Simulation summary

1. ordered In0.375Ga0.625P0.5As0.5 (space group No. 8): LAK (remark: doubtful: it includes the strain energy of another functional's geometry) formation energy referenced to the Pmc21 phases of In2PAs and Ga2PAs 31.01 meV per atom